Crystal; Symmetry; System; Method; Remark; Result
full-Heusler MnCo₂Ga; -; -; PET-OMat-S (machine-learned potential); -; "arithmetic mean of the Voigt and Reuss shear moduli 101.4 GPa; Young's modulus (Voigt–Reuss–Hill average) 260.0 GPa; elastic modulus C11 278.6 GPa; elastic modulus C12 158.5 GPa; elastic modulus C44 144.1 GPa; VRH Poisson's ratio 0.282"
InSbNAs; P3m1; -; DFT (LDA); without LO-TO splitting; maximum zone-center phonon frequency (no LO-TO splitting) 463 cm^-1
SbI₃; P6₃; uniaxial strain ∥ [112̄0]: -2.4%; r²SCAN+D3(BJ); -; average electron effective mass 0.48 m₀
SrBeTiPb2; P4/nmm; +1.5% biaxial strain in the (001) plane, other dimensions held; MS2; doubtful; "density of states within about 0.2 eV of the Fermi energy 0.487 states/eV per atom; maximum spin magnetic moment on a single atom 1.305 μB"
MgY₂GeS₆; P6̄m2; pressure: 8 GPa; PET-MAD-S 1.6 (machine-learned potential); -; mean atomic volume 21.2 Å3/atom
Ca₂HfO₄; Pbam; -; DFT-r2SCAN; -; reciprocal of the direction-averaged inverse hole effective mass 1.534 m₀
HfZr2S6; P-3m1; -4.5% biaxial strain in the (0001) plane; DFT-PBEsol; -; "energy relative to the unstrained structure 34.85 meV/atom; half-trace of the in-plane stress tensor (compression negative) -2.434 GPa"
Li₂InBi; Fm3̄m; pressure: 2 GPa; DFT-PBEsol; -; "polycrystalline longitudinal elastic wave velocity v_l 3.288 km s⁻¹; transverse sound velocity v_t of the polycrystalline aggregate 1.812 km s⁻¹; elastic-constant Debye temperature T_D 220.6 K"